Computed values

pristine W(110), reaction Hf(NMe2)4 → Hf(NMe2)3* + NMe2* (Hf(NMe2)4 = tetrakis(dimethylamido)hafnium) at a full inhibitor layer of butyl(dimethylamino)dimethylsilane (bound by SiMe2(nBu)(NMe2) → SiC8H20N* + ½ H2; 2.0 per nm²), less one molecule per cell,, 1.48 nm² periodic slab model; rev-vdW-DF2//r²SCAN+rVV10 (remark: not checked against measurements); ΔE_rxn (separated reactants → adsorbed products): -1.26 eV
Cu (space group Fm3̄m), Cl at a vacancy trap site, Cl neighboring 12 Cu, incl. vacancy formation, μ_Cl from HCl with H₂ as product; r²SCAN+rVV10 on rescaled r²SCAN geometries (remark: not checked against measurements); heat of solution without zero-point correction: 2.55 eV; dissolution energy with r2SCAN zero-point correction: 2.52 eV
gas-phase ion-pair formation e⁻ + SiMe2(nPr) → SiMe(nPr)⁺ + CH3⁻ + e⁻; ωB97M-V//ωB97X-D3(BJ) (remark: not checked against measurements); thermodynamic threshold (T = 0 K): 9.98 eV
α-Al₂O₃ (space group R3̄c), Nᵢ, charge +2, spin 1/2, about C1 symmetry, nucleus: O with 4 Al at 1.87 to 1.93 Å, 2.28 Å from the atom with the most spin; HSE06 (remark: a lower, rearranged state exists); oxygen-17 hyperfine interaction tensor eigenvalue closest to zero: -4.41 MHz; ¹⁷O HFC principal value Aii (second largest in magnitude): -4.67 MHz; ¹⁷O principal hyperfine coupling constant (largest in magnitude): -23.4 MHz; core-polarization contribution to the ¹⁷O isotropic hyperfine coupling constant: 4.66 MHz